B2NbO8Ta in I-4m2 | SCAN (remark: doubtful: it includes the strain energy of another functional's geometry) | energy of mixing ΔE_mix (reference states: BNbO4 and BTaO4, both in space group I41/amd): 0.020 meV per atom